DFT results

| Compound | Space group | System | Theory | Average Sb 3d5/2 binding energy (core-hole method) [eV] | Maximum Sb 3d5/2 BE difference between sites [eV] |
|---|---|---|---|---|---|
| LaNi2Sb2 | P4/nmm | element: Sb | r2SCAN, with a core hole | 527.79 | 0.30 |